Compound	Space group	Case	Theory	Remark	Substitutional energy [eV]
orthorhombic ordered W₀.₇₅Mo₀.₂₅O₃	#38	F dopant on an O site (FO) (site 1 of 5), 1 in 24	DFT-PBEsol	doubtful: it includes the strain energy of another functional's geometry	-1.2